the surface reaction Mo(OH)Cl4_ads → MoCl4_ads + OH_ads on Mo5Si3(110), Si termination was studied in rev-vdW-DF2, where its Mo-O distance in the transition state (breaking bond) equals 2.83 Å, its magnitude of the transition state's imaginary frequency (rigid slab) equals 136 cm-1, its net Bader charge on the adsorbate in the transition state equals -1.95 e and its zero-point correction to the forward barrier equals -0.04 eV.